Calculations on Al2NiRu2 (I4mm) (-1.2% uniaxial strain parallel to [001]) with r2SCAN yield a lattice constant a of 2.969 Å, a lattice constant c of 14.47 Å, a density of 8.198 g/cm³, a mean distance to the nearest neighbour of 2.533 Å, a shortest distance from Ni to its first shell of neighbours of 2.500 Å and a longest distance from Ni to its first shell of neighbours of 2.975 Å.

With r2SCAN, we obtain for Ga4AlP5 (R3m) (+1.6% biaxial strain in the (0001) plane) a lattice constant a of 3.915 Å, a lattice constant c of 46.92 Å, a density of 3.684 g/cm³, a mean distance to the nearest neighbour of 2.364 Å, a shortest distance from Al to its first shell of neighbours of 2.366 Å and a longest distance from Al to its first shell of neighbours of 2.384 Å.

With r2SCAN+rVV10, we obtain for Nb2PdTe6 (C2/m) a lattice constant a of 13.74 Å, a lattice constant b of 3.575 Å, a lattice constant c of 11.26 Å, a density of 7.149 g/cm³, a mean distance to the nearest neighbour of 2.718 Å and a β of the conventional cell of 117.3 °.

Calculations on Ag3PO4 (P-43n) with HSE06 yield a lattice constant a of 6.059 Å, a density of 6.250 g/cm³, a mean distance to the nearest neighbour of 1.865 Å, a shortest distance from O to its first shell of neighbours of 1.546 Å and a longest distance from O to its first shell of neighbours of 1.546 Å. In the lab, Ag3PO4 (P-43n) shows a = 6.01 Å (H2_1, diffraction) and a density of 6.37 g/cm³ (cubic, 298 K).

With PBEsol, we obtain for Sn3Ag12Sb (Fmm2) a lattice constant a of 9.553 Å, a lattice constant b of 11.85 Å, a lattice constant c of 10.32 Å, a density of 10.07 g/cm³ and a mean distance to the nearest neighbour of 2.915 Å.

Calculations on GaInPAs (Pmm2) ((001) in-plane biaxial strain of +1.6%) with HSE06 yield a lattice constant a of 4.140 Å, a lattice constant b of 4.148 Å, a lattice constant c of 17.19 Å, a density of 4.901 g/cm³, a mean distance to the nearest neighbour of 2.484 Å and a shortest distance from In to its first shell of neighbours of 2.553 Å.

With HSE06, we obtain for Mn2Ag2NiO6 (R3) (at 4 gigapascals) a lattice constant a of 4.971 Å, a lattice constant c of 17.24 Å, a density of 6.485 g/cm³, a mean distance to the nearest neighbour of 2.011 Å, a shortest distance from O to its first shell of neighbours of 1.884 Å and a longest distance from O to its first shell of neighbours of 2.043 Å.

With PBEsol, we obtain for Co8Fe2WNb (P-4m2) a lattice constant a of 4.588 Å, a lattice constant c of 12.99 Å, a density of 10.45 g/cm³ and a mean distance to the nearest neighbour of 2.402 Å.

With r2SCAN, we obtain for Al6Rh2IrCo2Ru (Pmm2) (Pmm2 atomic arrangement with 33% mixed pairs) a lattice constant a of 2.943 Å, a lattice constant b of 5.849 Å, a lattice constant c of 8.808 Å, a density of 8.529 g/cm³ and a mean distance to the nearest neighbour of 2.515 Å.

Calculations on Al2GaInP4 (R3m) with r2SCAN yield a lattice constant a of 3.937 Å, a lattice constant c of 38.73 Å, a density of 3.472 g/cm³ and a mean distance to the nearest neighbour of 2.383 Å.

With HSE06, we obtain for Pt3Ti2ZrSi3 (P3m1) ((0001) in-plane biaxial strain of +1%) a lattice constant a of 4.229 Å, a lattice constant c of 10.22 Å, a density of 8.985 g/cm³, a mean distance to the nearest neighbour of 2.527 Å, a shortest distance from Ti to its first shell of neighbours of 2.503 Å and a longest distance from Ti to its first shell of neighbours of 2.577 Å.

With r2SCAN, we obtain for RuCo3Ni3 (R3m) a lattice constant a of 2.527 Å, a lattice constant c of 42.82 Å, a density of 9.549 g/cm³, a mean distance to the nearest neighbour of 2.473 Å, a shortest distance from Ni to its first shell of neighbours of 2.466 Å and a longest distance from Ni to its first shell of neighbours of 2.527 Å.

With r2SCAN, we obtain for Nb2GaC (R-3m) a lattice constant a of 3.148 Å, a lattice constant c of 20.40 Å, a density of 7.610 g/cm³ and a mean distance to the nearest neighbour of 2.347 Å. Experimentally, Nb2GaC (P63/mmc) has a density of 7.73 g/cm³ (theoretical density from lattice parameters).

With r2SCAN, we obtain for CrPt6Au (P4/mmm) (spins alternating (001) planes) a lattice constant a of 3.936 Å, a lattice constant c of 7.913 Å, a density of 19.23 g/cm³ and a mean distance to the nearest neighbour of 2.742 Å.

With r2SCAN, we obtain for ZnCd7SeTe7 (R3m) ((0001) in-plane biaxial strain of -2%) a lattice constant a of 4.468 Å, a lattice constant c of 91.00 Å, a density of 5.778 g/cm³, a mean distance to the nearest neighbour of 2.748 Å, a shortest distance from Zn to its first shell of neighbours of 2.645 Å and a longest distance from Zn to its first shell of neighbours of 2.703 Å.

Calculations on He (Fm-3m) (at 4.5 GPa) with HSE06+D3 (remark: doubtful: two programs disagree under rVV10) yield a lattice constant a of 3.207 Å, a mean distance to the nearest neighbour of 2.268 Å and a mean distance from the He site to its 12 nearest neighbours of 2.268 Å.